Calculated properties

formula & symmetry & case & functional & result \\
\hline
C4SiTaZr2 & P3m1 & +1.5% biaxial strain in the (11-20) plane & PBEsol & lowest optical-branch frequency at the BZ center (negative for an imaginary mode) 49.62 cm^-1 \\
Cs3LaY2S6 & Cm & on the lattice of Cs3LaSc2S6 & r²SCAN & lowest optical-branch frequency at the BZ center (negative for an imaginary mode) 63.89 cm^-1; mean high-frequency relative permittivity 4.726; orientationally averaged refractive index in the long-wavelength limit 2.174 \\
BIn2N4Sc & C2/m & - & PBEsol & lowest optical-branch frequency at the BZ center (negative for an imaginary mode) -622.9 cm^-1 \\
Mg4OSe3 & P-43m & on the lattice of Mg4Te3O & PBEsol & lowest optical-branch frequency at the BZ center (negative for an imaginary mode) 94.71 cm^-1 \\